First-principles data

Cu2BeGeTe4(102) surface (No. 121) | DFT-r2SCAN | r2SCAN molecular adsorption energy of H2: -0.06 eV
SnIrO4(100) surface (No. 65) | DFT-r2SCAN | r2SCAN molecular adsorption energy of H2: -0.12 eV
spinel Er2MgSe4(111) surface | DFT-r2SCAN | r2SCAN molecular adsorption energy of H2: -0.24 eV
TaFe2B2(112) surface (No. 139) | DFT-r2SCAN | r2SCAN molecular adsorption energy of H2: -0.43 eV
Ba4AuSi3 (Pmm2), (001) surface | DFT-r2SCAN | r2SCAN molecular adsorption energy of H2: -0.16 eV
Ni3Cu4Zn(31-1) surface (No. 12) | DFT-r2SCAN | r2SCAN molecular adsorption energy of H2: -0.48 eV
NbWB2(111) surface (No. 38) | DFT-r2SCAN | r2SCAN molecular adsorption energy of H2: -0.58 eV
Cs2Zn3S4(001) surface (No. 72) | DFT-r2SCAN | r2SCAN molecular adsorption energy of H2: -0.07 eV
Pd2CuH2(001) surface (No. 139) | DFT-r2SCAN | r2SCAN molecular adsorption energy of H2: -0.08 eV
Ti3InB(100) surface (No. 221) | DFT-r2SCAN | r2SCAN molecular adsorption energy of H2: -0.29 eV
corundum-type indium(III) sulfide(01-12) surface | DFT-r2SCAN | r2SCAN molecular adsorption energy of H2: -0.06 eV
LaY2Pt9(0001) surface (No. 166) | DFT-r2SCAN | r2SCAN molecular adsorption energy of H2: -0.28 eV
ScNbGe(001) surface (No. 139) | DFT-r2SCAN | r2SCAN molecular adsorption energy of H2: -0.19 eV
TlAc4Te3(001) surface (No. 139) | DFT-r2SCAN | r2SCAN molecular adsorption energy of H2: -0.15 eV
double perovskite Ba2ScNbO6 (Fm-3m), (100) surface | DFT-r2SCAN | r2SCAN molecular adsorption energy of H2: -0.13 eV
AlB2-type gadolinium diboride(10-11) surface | DFT-r2SCAN | r2SCAN molecular adsorption energy of H2: -0.16 eV
BaCe2O4(001) surface (No. 62) | DFT-r2SCAN | r2SCAN molecular adsorption energy of H2: -0.09 eV
MgBeSn2P4(100) surface (No. 82) | DFT-r2SCAN | r2SCAN molecular adsorption energy of H2: -0.15 eV
Y3BBr3(110) surface (No. 214) | DFT-r2SCAN | r2SCAN molecular adsorption energy of H2: -0.22 eV
YAlSi(130) surface (No. 63) | DFT-r2SCAN | r2SCAN molecular adsorption energy of H2: -0.22 eV
ErZnAsO(102) surface (No. 129) | DFT-r2SCAN | r2SCAN molecular adsorption energy of H2: -0.13 eV
Mn6AlGe(112) surface (No. 123) | DFT-r2SCAN | r2SCAN molecular adsorption energy of H2: -0.08 eV
L12 YIn3(111) surface | DFT-r2SCAN | r2SCAN molecular adsorption energy of H2: -0.26 eV
CdZn2Se3(010) surface (No. 9) | DFT-r2SCAN | r2SCAN molecular adsorption energy of H2: -0.06 eV
ThPd(210) surface (No. 62) | DFT-r2SCAN | r2SCAN molecular adsorption energy of H2: -0.13 eV
Heusler Co2NbGa(110) surface | DFT-r2SCAN | r2SCAN molecular adsorption energy of H2: -0.43 eV
Zr4BN3(010) surface (No. 65) | DFT-r2SCAN | r2SCAN molecular adsorption energy of H2: -0.17 eV
CrTiN2 (R-3m), (10-14) surface | DFT-r2SCAN | r2SCAN molecular adsorption energy of H2: -0.13 eV
ZrTa2C2 (Immm), (010) surface | DFT-r2SCAN | r2SCAN molecular adsorption energy of H2: -0.22 eV
Pr3BiO6(21-31) surface (No. 148) | DFT-r2SCAN | r2SCAN molecular adsorption energy of H2: -0.18 eV
Sc4SiN3(10-10) surface (No. 194) | DFT-r2SCAN | r2SCAN molecular adsorption energy of H2: -0.16 eV
NdDy3(0001) surface (No. 194) | DFT-r2SCAN | r2SCAN molecular adsorption energy of H2: -0.18 eV